Calculated properties

With r2SCAN+rVV10 with HSE06 band edges, we obtain for a phosphorus substitutional on selenium in PdSe₂ in P2₁/c (remark: further charges may be stable) a unpaired electrons (charge 0) of 1 and a unpaired electrons (charge -1) of 0.00.
With r2SCAN with HSE06 band edges, we obtain for interstitial calcium in beta-Ca₃N₂ (in the growth that favours it most) (remark: further charges may be stable) a formation energy with Fermi level in mid gap of 1.40 eV.
Calculations on the (001) surface of Zr8Co2IrCu in C222 (ending in 2 Zr over Zr and, on the other side, ending in Zr over CoCu) with r²SCAN yield a mean surface energy of 1.80 J/m² and a mean tensile surface stress averaged over directions of 0.8 N/m.
With HSE, we obtain for the VRuAs (3 1 1) surface in F4̄3m (top layer V, then As, from the bulk band edges) an electron affinity of 4.0 eV.
Calculations on S on Cl's site in Tb2SiCl2 in P-3m1 with HSE (remark: 4f levels left out) yield a transition level above valence band (0/-1) of 0.03 eV and a transition level below conduction band (0/-1) of 0.16 eV.
Calculations on a vacant sulfur site in CaIn₂S₄ in Cccm (site 8k at 0.25 0.25 0.18) with r2SCAN with HSE06 band edges (remark: further charges may be stable) yield a zero phonon line (electron capture at charge +2) of 1.63 eV, a relaxation energy (electron capture at charge +2) of 1.26 eV, a mean phonon energy (electron capture at charge +2) of 11 meV, a lower bound on the Huang Rhys factor (electron capture at charge +2) of 116.2 and a classical barrier to nonradiative capture (electron capture at charge +2) of 0.03 eV.
Calculations on O vacancy in La2ScAlO6 in P21/c (site 4e at 0.19 0.01 0.26) with HSE yield a transition level above valence band (+2/+1) of 3.24 eV, a transition level below conduction band (+2/+1) of 2.66 eV, a transition level above valence band (+1/0) of 4.07 eV, a transition level below conduction band (+1/0) of 1.83 eV, a transition level above valence band (0/-1) of 5.64 eV and a transition level below conduction band (0/-1) of 0.27 eV.
With r²SCAN, we obtain for the FeNi₃ (0 0 1) surface in C2/m (top layer a half layer of Ni, then Ni and Fe) a moment within spheres of topmost atoms (Ni) of 0.86 μB and a moment within spheres of topmost atoms (Fe) of 3.05 μB.